vacuum-separated HfO2 (001) slab containing 6 cation layers and constructed from the monoclinic structure (space group P21/c), 2×1 cell, bare, doped with 2 Al for Hf and 1 O vacancy per 53 Å² cell, dopants in the outermost cation layer
functional: r²SCAN on r²SCAN+rVV10 geometries
remark: not checked against measurements
solution energy (taking up corundum and giving off monoclinic HfO2): 0.161 eV per Al
change on doping in the vacuum-level step (face near the dopants minus far face): 0.39 eV